HSE06 predicts that Cs2Se2S (space group Pmc21) has a calculated band gap of 1.9 eV.

r2SCAN+rVV10 gives AgInS₂ (space group R3̄m) a calculated Kane energy of the transition across the least direct gap of 0.00 eV.

r²SCAN gives InSn4 (space group P6/mmm) a shear modulus of 20 GPa and a Young's modulus of 52 GPa.

r²SCAN gives Nb₂N (space group P3̄m1) a bulk modulus of 245 GPa.

r2SCAN+rVV10 gives BiInS₂ (space group Cmcm) a bulk modulus of 57 GPa.

r²SCAN predicts that MgZnO₂ (space group P6̄m2) has a formation energy of -2.2 eV per atom.

r2SCAN+rVV10 gives the (130) surface of Sr2CdSb2 (space group Cmc21) an ionization energy of 3.4 eV.

r2SCAN+U with independent particles and r2SCAN+U's gap, where absorption reaches 1 per μm predicts that Fe5O6 (space group P-1) (remark: by direct transitions alone, 0.15 eV above the indirect gap) has a photon energy at which absorption reaches 1 per μm of 1.51 eV.

HSE06 predicts that (NO)(SO₂)(BF₄) (space group P1) has a calculated band gap of 3.5 eV.

r²SCAN gives YMnC2 (space group Cmcm) a magnetic moment of 0.5 μB per atom.

isotropic Eliashberg theory in r2SCAN predicts that LuMoC₂ (space group P6₃/mmc) has a superconducting temperature by isotropic Eliashberg theory in r2SCAN of 22.7 K.

r²SCAN gives W2Tc5Ge2 (space group I4mm) a density of 12.77 g/cm³, an energy above competing phases of 51 meV/atom, a cohesive energy of 6.15 eV/atom and a states at Fermi level of 0.52 per eV per atom.